Ni3Sn-type Mg3Cd, (0001)-oriented surface, film thickness 10.2 Å by WC -> work function Φ 3.91 eV
Ge2SiN4 (space group P21/m), C substituting for N (site 1 of 4), 1 in 16 by DFT (PBE) -> theoretical width of the largest electronic gap close to E_F 1.015 eV, theoretical E_LUMO − E_HOMO 0.540 eV